An In atom (bonded to 4 As at 2.62 Å; 8.1 Å into the In0.5Ga0.5As from the interface) in a stack of coherent epitaxial film of In0.5Al0.5As on the (001) surface of In0.5Ga0.5As was studied in PBEsol ΔSCF on HSE06 geometries (remark: atoms' shifts narrowly missed their lab check; one small model of the interface; the alloy is an ordered stand-in), where its core-level In 3d binding-energy shift (relative to the mean line inside the In0.5Ga0.5As) equals 0.00 eV, its initial-state part of the In 3d shift (relative to the mean line inside the In0.5Ga0.5As) equals 0.00 eV and its final-state (screening) part of the In 3d shift (relative to the mean line inside the In0.5Ga0.5As) equals 0.00 eV.

the unimolecular decomposition of the isolated Pt(C2H4)(CO)2 cation to Pt(CO)2 + C2H4⁺ was studied in ωB97M-V//ωB97X-D3(BJ) (remark: not checked against measurements), where its dissociation energy at 0 K equals 3.07 eV.

A Cl atom (in C3H7Cl2HfO; bonded to Hf; accepting an H bond from O; one of 2 alike) of the adsorbed product of the step O-HfCl3* + iPrOH → O-HfCl2(OiPr)* + HCl (earlier: HfCl4 binds at O-H and loses Cl as HCl) on low-cristobalite SiO2 (101) facet terminated by single silanols at 4.9/nm² (coverage 0.61 per nm²) was studied in r²SCAN ΔSCF on r²SCAN+rVV10 geometries (remark: its lab check passed, but had no case like this; the product may have lower forms), where its core-level Cl 2p3/2 binding energy (from the vacuum level of the adsorbate-free surface, calibrated to one measured line) equals 204.76 eV.

Within PBEsol ΔSCF on r²SCAN+rVV10 geometries, a C atom (in C2H3O; bonded to 3 H and C) of reacted acetic acid (split into C2H3O (on Ta) and OH (on Ta)) on uncovered (110) face of tantalum (coverage 0.81 per nm²) (remark: not checked against measurements; other products may be lower) is found to have a core-level C 1s binding-energy shift (relative to C bonded to 3 H and C in gaseous AcOH, after adding the adsorbate-free surface's work function) of -1.92 eV.

phenol adsorbed on bare Cu(111) (coverage 1.14 per nm², intact) was studied in vdW-DF2 (remark: the same calculation in r2SCAN+rVV10 missed its lab check), where its adsorption energy (negative if bound) equals -0.53 eV.

Within transition-state theory on optB88-vdW//r²SCAN+rVV10, bis(ethylcyclopentadienyl)ruthenium adsorbed on a full inhibitor layer of trimethoxy(phenyl)silane (bound by SiPh(OMe)3 → SiC8H11O2* + CH3O*; 1.1 per nm²) on bare TiN(100) slab (1.78 nm² cell, gas at 10 Pa) (remark: not checked against measurements; with estimated vibrations) is found to have a log10 of the equilibrium fractional coverage by the intact molecule, ignoring reactions (250 °C) of -3.8.

Within r²SCAN + T-matrix and Boltzmann transport, Zn replacing Al in AlSb (charge -1, no free-carrier scattering, 1e20 defects/cm³) (remark: this method missed its lab check on dopants that give free carriers; the defect's scattering is probably a little low) is found to have a mean phonon-defect scattering rate from the force-constant change alone (0.5 THz) of 0.0031 ns⁻¹, a mean phonon-defect scattering rate from the force-constant change alone (1 THz) of 0.064 ns⁻¹, a mean phonon-defect scattering rate from the force-constant change alone (1.5 THz) of 1.2 ns⁻¹, a mean phonon-defect scattering rate from the force-constant change alone (2 THz) of 8.7 ns⁻¹ and a mean phonon-defect scattering rate from the force-constant change alone (3 THz) of 11 ns⁻¹.

The reaction Si-O + HBr → Si-Br + H-O of one molecule with one Si-O bond in phosphorus-doped oxide (PSG) with 1 P per 8 Si (Si32P4O74 cell) (at one 1.61 Å bond picked as typical, with the attacked Si bonded to 4 O, and the leaving O to 2 Si at an angle of 162° to the bond) was studied in rev-vdW-DF2 on r²SCAN+rVV10 geometries (remark: barely checked against measurements; the glass is a bond-switching model; probably about 0.2 eV too low, to judge by coupled cluster on molecules; the attacked bond doesn't fully break), where its transition-state energy (relative to the free gas and the empty glass) equals 1.62 eV and its activation barrier (from the molecule's lowest state beside the bond) equals 1.93 eV.